| crystal | symmetry | functional | result |
|---|---|---|---|
| alpha-ZnP2O6 | C2/c | r2SCAN meta-GGA | elastic stiffness C46 -9.2 GPa |
| V2ZnAl | P4/mmm | r2SCAN meta-GGA | Zn quadrupolar coupling constant C_Q (absolute value) 17.6 MHz; max. NQR freq. (Zn) 5.27 MHz; electric field gradient V_zz at Al -2.45 ×10²¹ V/m²; quadrupole asymmetry parameter for aluminum 0.00; Al quadrupolar coupling constant C_Q (absolute value) 8.70 MHz; max. NQR freq. (Al) 2.61 MHz |